DFT results

When tetragonal Rh-Co compound Rh4Co in I4/m is calculated with DFT (PBEsol) (remark: without LO-TO splitting), the top zone-centre optical mode is 237 1/cm.
We ran PET-OMAD-S (machine-learned potential) on triclinic Pt-Cu compound Pt2Cu13 in P-1 (remark: without LO-TO splitting) and found that its top zone-centre optical mode is 241 1/cm.
We ran DFT (PBEsol) on Fe4CoPd2Ni in P4mm (remark: without LO-TO splitting) and found that its top zone-centre optical mode is 273 1/cm.
When hexagonal La-Rh-Pt-In compound La3RhPt2In3 in P-62m is calculated with MACE-MPA-0 (machine-learned potential) (remark: without LO-TO splitting), the top zone-centre optical mode is 171 1/cm.
We ran DFT (PBEsol) on monoclinic Ca-Zn-In compound Ca2Zn3In in Cm (remark: without LO-TO splitting) and found that its top zone-centre optical mode is 197 1/cm.
We ran PET-OMat-S+D3(BJ) (machine-learned potential) on Ga2Al3P4As in Imm2 (remark: without LO-TO splitting) and found that its top zone-centre optical mode is 468 1/cm.
We ran SevenNet-l3i5 (machine-learned potential) on LaHS2 in P21/m (remark: without LO-TO splitting) and found that its top zone-centre optical mode is 2688 1/cm.
When tetragonal Mn-Fe-Al compound MnFe2Al3 in P4/mmm is calculated with DFT (PBEsol) (remark: without LO-TO splitting), the top zone-centre optical mode is 354 1/cm.
We ran DFT (PBEsol) on tetragonal Co-Pd-Ni compound CoPdNi2 in I-4m2 (remark: without LO-TO splitting) and found that its top zone-centre optical mode is 265 1/cm.
We ran PET-OMat-S (machine-learned potential) on tetragonal Mo-Cr compound Mo4Cr3 in I4/mmm (remark: without LO-TO splitting) and found that its top zone-centre optical mode is 283 1/cm.
We ran DFT (PBEsol) on trigonal Pd-Ni-Au-Sn compound PdNi2Au3Sn6 in P-3m1 (remark: without LO-TO splitting) and found that its top zone-centre optical mode is 224 1/cm.
When RbKAu2 in Amm2 is calculated with DFT (PBEsol) (remark: without LO-TO splitting), the top zone-centre optical mode is 112 1/cm.
We ran DFT (PBEsol) on tetragonal sodium chromium oxide Na3CrO4 in I-42m (remark: without LO-TO splitting) and found that its top zone-centre optical mode is 809 1/cm.
We ran PET-OMat-S (machine-learned potential) on tetragonal calcium iridium nickel phosphide CaIrNiP2 in I-4m2 (remark: without LO-TO splitting) and found that its top zone-centre optical mode is 351 1/cm.
When cubic Sr-In-Sn compound Sr2InSn in Fm-3m is calculated with PET-OMat-S (machine-learned potential) (remark: without LO-TO splitting), the top zone-centre optical mode is 105 1/cm.
When rhombohedral Co-Zn compound Co3Zn in R-3m is calculated with DFT (r2SCAN) (remark: without LO-TO splitting), the top zone-centre optical mode is 287 1/cm.
When tetragonal Ca-Mg-La compound Ca2Mg3La in P4/mmm is calculated with DFT (PBEsol) (remark: without LO-TO splitting), the top zone-centre optical mode is 208 1/cm.
We ran PET-OMAD-S (machine-learned potential) on tetragonal strontium tin antimonide Sr2SnSb2 in P4/mbm (remark: without LO-TO splitting) and found that its top zone-centre optical mode is 151 1/cm.
When VTa2NbC4 in R3m is calculated with PET-MAD-S 1.6 (machine-learned potential) (remark: without LO-TO splitting), the top zone-centre optical mode is 646 1/cm.
When orthorhombic IrPTe in Pmn2_1 is calculated with DFT (PBEsol) (remark: without LO-TO splitting), the top zone-centre optical mode is 415 1/cm.
We ran MACE-MPA-0 (machine-learned potential) on rhombohedral HgAsP in R3m (remark: without LO-TO splitting) and found that its top zone-centre optical mode is 331 1/cm.
When Ba4LaO5 in I4 is calculated with DFT (PBEsol) (remark: without LO-TO splitting), the top zone-centre optical mode is 352 1/cm.
When Fe3Pt2Ni in P4/mmm is calculated with EAM (force field) (remark: without LO-TO splitting), the top zone-centre optical mode is 291 1/cm.
We ran DFT (PBEsol) on tetragonal potassium calcium arsenide KCaAs in P4/nmm (remark: without LO-TO splitting) and found that its top zone-centre optical mode is 228 1/cm.
When rhombohedral Rh-Cu compound RhCu5 in R32 is calculated with DFT (PBEsol) (remark: without LO-TO splitting), the top zone-centre optical mode is 265 1/cm.
We ran PET-OMat-S (machine-learned potential) on rhombohedral MgPb3S2Se2 in R-3m (remark: without LO-TO splitting) and found that its top zone-centre optical mode is 243 1/cm.
When monoclinic Sc3Se2S2 in C2/m is calculated with PET-OMAD-S (machine-learned potential) (remark: without LO-TO splitting), the top zone-centre optical mode is 315 1/cm.
We ran PET-OMAD-S (machine-learned potential) on tetragonal palladium selenide Pd3Se in I-4 (remark: without LO-TO splitting) and found that its top zone-centre optical mode is 218 1/cm.
We ran rVV10 on monoclinic ordered SnS0.5Se1.5 in Cm (remark: without LO-TO splitting) and found that its top zone-centre optical mode is 274 1/cm.
We ran PET-MAD-S 1.6 (machine-learned potential) on tetragonal RaAgSF in P4/nmm (remark: without LO-TO splitting) and found that its top zone-centre optical mode is 270 1/cm.
When tetragonal Zr-Sn compound Zr2Sn in I4/mmm is calculated with DFT (PBEsol) (remark: without LO-TO splitting), the top zone-centre optical mode is 197 1/cm.
We ran DFT (PBEsol) on hexagonal Ca-Pd-In-Sn compound Ca3PdIn3Sn2 in P-62m (remark: without LO-TO splitting) and found that its top zone-centre optical mode is 192 1/cm.